R-3m CuRhO2(01-12) on Fd-3m C(111)
functional: r2SCAN+rVV10
shortest nearest-neighbor distance across the interface: 1.42 angstrom

α-Al(100) deposited on orthorhombic Nd₂S₃(100)
functional: r2SCAN+rVV10
shortest nearest-neighbor distance across the interface: 2.39 angstrom
interface dipole Δ: -0.427 eV